DFT results

Al2Ga2InP5 (#160) | PET-OMat-S+D3(BJ) (machine-learned potential) | bulk modulus 79 GPa
alpha-quartz SiO2 (P3221), (0001) surface, 7.3 Å film | HSE06@PBE | IP 9.86 eV [measured: SiO2 (amorphous): ionisation energy 9.4 eV]